Compound	Symmetry	Case	Functional	Remark	Change in the work function from the clean surface's [eV]
Ru	P63/mmc	solute In on the (0001) surface, unreconstructed, with the B step (close-packed, with a triangular microfacet), on the vicinal (01-19) surface with terraces 10.5 Å wide on average, between A and B steps in turn, one In per 8.1 Å of step, with In in place of a top-layer Ru atom in the terrace's middle	PBEsol	converged only to about 0.04 eV	-0.09
Cu	Fm-3m, #225	atomic chlorine adsorbed on the (100) surface, (9 -1 1) vicinal without reconstruction, 11.4 Å wide terraces separated by steps running along [011], step-bound Cl with bonds to 2 edge Cu and 2 terrace Cu, Cl–Cl spacing 7.6 Å along the step	PBEsol	converged only to about 0.04 eV	0.07